Calculated properties

According to r2SCAN+rVV10 on rescaled r2SCAN geometries, a neutral vacancy on the N sublattice (VN) in Nb4N3 [No. 139] (minimum over inequivalent N sites, μ_N from pure N) (remark: not checked against measurements) has a defect formation energy of 2.64 eV. At the r2SCAN level, a neutral vacancy on the Ta sublattice (VTa) in Ta5N6 [No. 193] (minimum over inequivalent Ta sites, μ_Ta from pure Ta) (remark: not checked against measurements; the real crystal is probably full of vacancies, unlike this ideal one) shows a defect formation energy of -0.21 eV.